Calculated properties

Within r²SCAN+rVV10 on rescaled PBEsol geometries, the close-packed A-step edge (square microfacet) on the (111) face of Co [#225] (unreconstructed, one layer high, from the vicinal (112) surface with terraces 5.7 Å wide) (remark: this method missed its lab check) is found to have a step formation energy per period of 421 meV and a step formation energy per length of 170.1 meV/Å. The step along [1-12] on the (110) surface of Rh [Fm-3m] (unreconstructed, one layer high, from the vicinal (11 9 -1) surface with terraces 10.9 Å wide) was studied in LDA on rescaled PBEsol geometries (remark: the same calculation in r2SCAN+rVV10 missed its lab check), where its step formation energy per period equals 302 meV and its step formation energy per length equals 65.7 meV/Å.